First-principles data

When F on C's site next to vanadium (V, which isn't a vacancy) on Si's site in 4H-SiC in P63mc (4H polytype, charge +1, spin 3/2, on the hexagonal site of C and the quasi-cubic site of Si, about C1 symmetry, nucleus: Si with 4 C at 1.85 to 1.89 Å, 3.16 Å from the atom with the most spin) is calculated with DD-PBE0 on HSE06 geometries (remark: this charge is never the stable one; a state with opposed spins is lower; the ground state is unsure), the Voronoi spin population of the atom is 0.013 electrons. When solid Ce(C13H32N3Si2)2(C6H16NSi) (C13H32N3Si2 has SMILES CC(C)N=C([N-]C(C)C)N([Si](C)(C)C)[Si](C)(C)C, C6H16NSi has SMILES CC(C)[N-][Si](C)(C)C) (molecular crystal, space group P21/c, 4 formula units per primitive cell) is calculated with PBE0-D4//rev-vdW-DF2 (remark: the same calculation in rev-vdW-DF2 missed its lab check on differences between like compounds), the ΔE_sub (static, no vibrations) is 150.9 kJ mol⁻¹, the sublimation enthalpy at 298 K from the static energy with a −2RT correction is 145.9 kJ mol⁻¹ and the D4 London dispersion contribution to the sublimation energy (no vibrations) is 186.3 kJ mol⁻¹. We ran optB88-vdW//rev-vdW-DF2 on TiI adsorbed on Al-terminated γ-TiAl(110) precovered with 17.5 Al per nm² (1.37 nm² cell) (remark: the same calculation in rev-vdW-DF2 missed its lab check on clean surfaces) and found that its E_f [reference phases: Ti(s), HI(g), H2(g)] is -1.69 eV and its ΔΔE_ads vs. clean surface (positive = weaker binding) is 0.11 eV. When a CdI2-type CaBr2 bilayer with antiparallel AbC AcB stacking (sites lettered from the bottom, anions in capitals) is calculated with r²SCAN+rVV10 (remark: not checked against measurements), the VBM relative to the vacuum level above (at 0.20 of the way from Γ to K) is -7.826 eV, the contribution of layer 1 from the bottom to the valence band maximum is 46 %, the contribution of layer 2 from the bottom to the valence band maximum is 54 %, the M-point conduction-band minimum (CBM) measured from the upper-surface vacuum level is -2.537 eV, the layer-resolved CBM weight (layer 1, numbered bottom to top) is 71 % and the layer-resolved CBM weight (layer 2, numbered bottom to top) is 29 %. We ran DFT-HSE06 on O on As's site next to interstitial H in zinc-blende GaAs in F-43m (charge +1, spin 1/2, about Cs symmetry, nucleus: Ga with 4 As at 2.45 to 2.46 Å, 3.95 Å from the atom with the most spin) (remark: this charge is never the stable one) and found that its Voronoi spin population of the atom is 0.022 electrons, its integrated s spin density inside the atomic PAW sphere is 0.006 electrons, its integrated p spin density inside the atomic PAW sphere is 0.011 electrons and its d-projected spin magnetization within the atom's PAW sphere is 0.003 electrons. When the aqueous [Fe(C7H4O3)(H2O)4]⁺ ion (octahedral, sextet, ligand bound by 1 carboxyl O and 1 phenolic O; ligand, in any protonation state: salicylate) is calculated with B3LYP-D4/C-PCM with 12 explicit outer waters, the average iron–phenolic O bond length is 1.907 Å, the avg. d(Fe–O_carboxyl) is 1.966 Å, the mean Fe–O(water) bond distance is 2.095 Å, the number of hydrogen bonds accepted from the solute by outer-shell water molecules is 8 and the number of hydrogen bonds accepted from outer-sphere water molecules is 4. We ran DFT-r2SCAN on a Zn atom (bonded to 4 O; to 5 O without the defect; 1.99 Å from the defect) at an O vacancy (charge +2; the missing O was bonded to 2 Ga and 1 Zn; nearest metals Zn at 2.0 Å, Ga at 2.3 Å, Ga at 2.6 Å, In at 3.0 Å and Ga at 3.7 Å) in amorphous In-Ga-Zn oxide (In:Ga:Zn = 1:4:1) (remark: such values missed their lab check; a learned potential made the glass; includes a lasting rearrangement of the glass) and found that its ⁶⁷Zn NQCC (C_Q) is -15.5 MHz and its EFG asymmetry parameter η is 0.46. We ran DFT-r2SCAN on tetragonal NbAl3 (niobium trialuminide) in I4/mmm, no. 139 (D022 structure, under a constant hydrostatic pressure of 4 GPa, in tension along [001], other stresses relaxed, stress and strain counted from the hydrostatic state) (remark: past the first instability in r2SCAN) and found that its σ_true at 17.5% tensile strain is 33.9 GPa, its σ_true at 20% tensile strain is 35.6 GPa, its σ_true at 22.5% tensile strain is 36.6 GPa, its σ_true at 25% tensile strain is 37.1 GPa, its σ_true at 27.5% tensile strain is 37.1 GPa and its σ_true at 30% tensile strain is 36.6 GPa. When Y,Ce-codoped polar orthorhombic (Pca2_1) HfO2 with Y on 6.25% and Ce on 3.12% of the cation sites and compensating vacancies on 1.56% of the O sites (stress-free, one quasi-random Hf29Y2CeO63 cell) is calculated with DFT-r2SCAN (remark: not checked against measurements), the bulk modulus (Voigt–Reuss–Hill average) is 211 GPa and the shear modulus (Voigt–Reuss–Hill average) is 105 GPa. We ran rev-vdW-DF2 on an ordered monolayer of the amine C12H27N (R-NH2 → RNH2*, R = dodecyl) on clean Rh(111) (5.36 molecules per nm², 1 per cell) (remark: this kind of calculation missed its lab check; such changes were mostly too negative) and found that its coating-induced work function change is -3.38 eV. We ran optB88-vdW on rev-vdW-DF2 geometries on an ordered monolayer of the carboxylic acid C7H5F9O2 (R-COOH → RCOO* + ½ H2, R = 1H,1H,2H,2H-perfluorohexyl) on clean Cu(100) (remark: not checked against measurements; a small difference, which magnifies errors) and found that its grafting energy per additional molecule between grafting densities of 2.25 and 2.63 nm⁻² (negative = favourable) is -1.5 eV and its grafting energy per additional molecule between grafting densities of 2.63 and 3.16 nm⁻² (negative = favourable) is -1.7 eV. When a surface Al atom (bonded to 8 Al, and to C of the adsorbate; level with the adsorbate-free surface's top heavy atom; one of 2 alike) beside the adsorbed product of the step Co(C5H5)(CO)* → Co(C5H5)* + CO* (earlier: CoCp(CO)2 dissociates at its bond to CO) on bare Al(111) (coverage 0.91 per nm²) is calculated with r²SCAN+rVV10 (remark: the product may have lower forms), the shortest Al–Al bond length is 2.70 Å, the longest Al–Al bond length is 2.86 Å and the substrate–adsorbate bond distance d(Al–C) is 2.10 Å. When V_As near the interface of Al2O3 with cation-terminated In0.5Ga0.5As(001) (4.9 Å into the In0.5Ga0.5As from interface 1, the upper cation-terminated (001) face of In0.5Ga0.5As against Al2O3, at a site bonded to 2 Ga + 2 In) is calculated with DFT-r2SCAN (remark: one site in one model; one charge is only metastable; includes a wider rearrangement of the stack; the same calculation in HSE06 missed its lab check), the Et − Ev (+1/-1), In0.5Ga0.5As is 0.50 eV and the Et − Ev (-1/-2), In0.5Ga0.5As is 0.88 eV. When the gas-phase protolysis Nb(N(CH3)2)5 + HI → Nb(N(CH3)2)4I + HN(CH3)2 is calculated with PW6B95-D3(BJ)//ωB97X-D3(BJ) (remark: the same calculation in ωB97M-V missed its lab check on transition metals' reaction enthalpies), the ΔH_rxn at 298 K is -103.3 kJ mol⁻¹. When an adlayer of RuCp on Al/Ru-terminated RuAl(110) (1.77 nm² cell) is calculated with optB88-vdW//rev-vdW-DF2 (remark: not checked against measurements), the mean reaction energy per adsorbate for forming the adlayer from Ru(s), CH4(g) and H2(g), at 3.9 nm⁻² is 5.23 eV. When a surface Al atom (bonded to 4 O, and to O of the adsorbate; 0.7 Å below the adsorbate-free surface's top heavy atom) beside intact adsorbed acetic acid on α-Al2O3(1-102) after hydroxylation, with 4.1 OH/nm² in terminal and 4.1 OH/nm² in bridging positions (coverage 0.82 per nm²) is calculated with r²SCAN ΔSCF on r²SCAN+rVV10 geometries (remark: its calibration, in a metal, may not carry over; a bond of the surface opens), the Al 2p3/2 binding energy (referenced to the vacuum level of the adsorbate-free surface, calibrated to one measured line) is 79.73 eV. We ran DFT-r2SCAN on an O vacancy near the interface of amorphous HfO2 on amorphous SiO2 (model 2) (0.3 Å into the amorphous HfO2 from interface 1) (remark: one site in one model; a metastable level in HSE06; a lower structure may be missing; the same calculation in HSE06 missed its lab check) and found that its trap energy ET − EV for the +2/+1 transition, with respect to the a-HfO2 valence band is 3.45 eV. We ran harmonic transition-state theory on r²SCAN+rVV10//rev-vdW-DF2 on the reaction HI* → H* + I* on Ru(0001) precovered with 3.1 Me-amd per nm² (1.59 nm² cell, Me-amd: N,N'-dimethylacetamidinate) (remark: the same calculation in rev-vdW-DF2 missed its lab check on clean surfaces' barriers; the saddle is mainly another motion than the bond's breaking) and found that its decadic logarithm of the forward rate coefficient in s⁻¹ at 200 °C is 11.8, its decadic logarithm of the forward rate coefficient in s⁻¹ at 300 °C is 11.8, its decadic logarithm of the forward rate coefficient in s⁻¹ at 400 °C is 11.9 and its 300 °C reverse rate constant per site at unit coverages, log10(k/s⁻¹) is -10.1. When polar orthorhombic (Pca21) HfO2 with Al on 6.25% of the cation sites and H on 3.12% of the anion sites (stress-free, one quasi-random Hf30Al2O62H2 cell) is calculated with DFT-PBEsol (remark: not checked against measurements), the a-axis lattice parameter is 5.228 Å, the b-axis lattice parameter is 4.991 Å and the unit-cell dimension along the c axis is 5.005 Å. We ran RPBE on r²SCAN geometries on Al diffusion by exchange with a vacancy in cubic RuSi (ruthenium monosilicide) in Pm-3m, no. 221 (on Si's site, paired with a vacancy of Si) (remark: the same calculation in r2SCAN missed its lab check) and found that its Ea for diffusion at constant cv is 2.41 eV. When C interstitial near the nitrided SiO2/4H-SiC interface on the polar faces (0.6 Å into the amorphous SiO2 from interface 2, the C face, (000-1), of 4H-SiC against nitrided SiO2, bonded to 1 N + 1 O + 1 Si at charge +2, bonded to 1 N + 1 O + 2 Si at charge -2) is calculated with HISS (remark: one site in one model; includes a wider rearrangement of the stack; the same calculation in HSE06 missed its lab check), the ε(+2/0) − E_VBM, 4H-SiC is 0.00 eV and the ε(0/-1) − E_VBM, 4H-SiC is 3.24 eV. We ran DFT-r2SCAN on O on F's site in CaF2 in Fm-3m (net spin 1 μB at charge 0 and 0 μB at charge -1) (remark: this method missed its lab check) and found that its charge-state transition level (0/-) referenced to the VBM is 3.07 eV and its charge-state transition level (0/-) under the CBM is 4.96 eV. We ran ωB97M-V/SMD//B3LYP-D4 on Si–H bond cleavage in Si(SiH3)3-H (Si cluster model) by H2O in aqueous solution (no further explicit waters, etchant at 1 mol/L, direct path with no adduct) (remark: this method missed its lab check) and found that its activation free energy at 25 °C (largest rise from the reactants or any earlier minimum) is 189.6 kJ mol⁻¹ and its log10 of the pseudo-first-order Eyring rate constant per bond in s⁻¹ at 25 °C in pure water is -20.4. When the elementary step Ir(CH2CHCH2)2* + O* → Ir(CH2CHCH2)(CH2CHCH)* + OH* on Ir(111) is calculated with r²SCAN+rVV10//rev-vdW-DF2 (remark: the same calculation in rev-vdW-DF2 missed its lab check), the Ea relative to separately adsorbed reactants is 1.22 eV. We ran HSE06 ΔSCF on r²SCAN+rVV10 geometries on a surface Zr atom (bonded to 7 O, and to F of the adsorbate; 1.6 Å below the adsorbate-free surface's top heavy atom) beside intact adsorbed WF6 on hydroxylated monoclinic ZrO2(-111), with 4.5 bridging OH per nm² (coverage 0.75 per nm²) (remark: its lab check passed, but had no case like this; a bond of the surface opens; less sure for a transition metal in a compound) and found that its Zr 3d5/2 relative binding energy (substrate line set to zero) is 0.50 eV. We ran r²SCAN + T-matrix and Boltzmann transport on Cu replacing B in c-boron nitride (charge -1, 1 unpaired electron, no free-carrier scattering, 1e20 defects/cm³) (remark: this method missed its lab check on dopants that give free carriers; the defect's scattering is probably a little low; leaves out scattering by the defect's spin or reorientation; rough, as its electronic state depends on the k-points; the force constants are rough) and found that its defect contribution to the mean phonon scattering rate at 3 THz is 1.3 ns⁻¹, its defect contribution to the mean phonon scattering rate at 4 THz is 12 ns⁻¹, its defect contribution to the mean phonon scattering rate at 6 THz is 97 ns⁻¹, its defect contribution to the mean phonon scattering rate at 8 THz is 280 ns⁻¹, its defect contribution to the mean phonon scattering rate at 12 THz is 160 ns⁻¹ and its defect contribution to the mean phonon scattering rate at 16 THz is 150 ns⁻¹. When the reaction O-H* + O-TiBr3* → (O)2TiBr2* + HBr (later ligand exchange; following O-H* + TiBr4 → O-TiBr3* + HBr; the grafted Ti is bonded to one O and one OH of the surface) on hydroxylated (001) surface of anatase TiO2, bearing 4.7 terminal OH groups per square nanometre (1.28 nm² cell) is calculated with rev-vdW-DF2//r²SCAN+rVV10 (remark: r2SCAN+rVV10 missed its lab check on barriers), the ΔE‡ is 0.42 eV and the energy barrier of the reverse surface reaction, from adsorbed products is 0.30 eV. We ran LAK on r²SCAN geometries on an O atom (bonded to 1 In, 1 Ga and 1 Zn; 2.73 Å from the defect) at an O vacancy with one H 2.2 Å away (charge -1; as H on metal; the missing O was bonded to 2 Ga and 1 Zn; the metals nearest to the vacant site are Ga at 1.6 Å, Zn at 1.7 Å, Ga at 2.7 Å, Zn at 3.1 Å and Zn at 3.2 Å) in non-crystalline In–Ga–Zn oxide with [In]:[Ga]:[Zn] = 1:1:2 (remark: such values missed their lab check; a learned potential made the glass; metals trap two of the electrons, and in HSE06 such forms are almost never as stable as charge +1; includes a lasting rearrangement of the glass) and found that its oxygen-17 quadrupolar coupling C_Q is 5.17 MHz. When an O atom (in CH3O; bonded to C, and to Ti of the surface) of the adsorbed product of the step MeOH → OMe* + H* (MeOH dissociates at a bond to H) on bare TiN(100) (coverage 0.86 per nm²) is calculated with PBEsol ΔSCF on r²SCAN+rVV10 geometries (remark: its lab check passed, but had no case like this; the program warned about the relaxation's electronic state; the product may have lower forms), the O 1s binding energy (referenced to the Fermi level, calibrated to one measured line) is 531.22 eV. We ran transition-state theory on rev-vdW-DF2 on a single S atom adsorbed on the bare (001) surface of W2N in the tetragonal β-Mo2N structure (remark: the same calculation in r2SCAN+rVV10 missed its lab check on barriers; the surface is metastable, as it has a lower form) and found that its hop frequency per pathway in the second easiest direction at 25 °C is 4.8e-16 s⁻¹, its hop frequency per pathway in the second easiest direction at 100 °C is 1.9e-10 s⁻¹, its hop frequency per pathway in the second easiest direction at 250 °C is 0.00044 s⁻¹ and its hop frequency per pathway in the second easiest direction at 400 °C is 1.5 s⁻¹. We ran PBEsol ΔSCF on r²SCAN+rVV10 geometries on an O atom (in ClMoO2; bonded to Mo, and to Si of the surface; one of 2 alike) of reacted MoO2Cl2 (split into ClMoO2 (on Si) and Cl (on Si)) on clean Si(111)-(2×2) adatom–rest-atom surface (coverage 0.65 per nm²) (remark: its lab check passed, but had no case like this; the real surface's full reconstruction is left out; other products may be lower; less sure, as electrons probably drifted into a level that the hole pulls down) and found that its O 1s binding energy (referenced to the vacuum level of the adsorbate-free surface, calibrated to one measured line) is 535.75 eV. We ran r²SCAN+rVV10 on CoF2(110) (1.25 nm² cell) and found that its highest occupied state of the slab relative to the vacuum level is -5.92 eV and its vacuum-aligned CBM energy of the slab is -4.93 eV.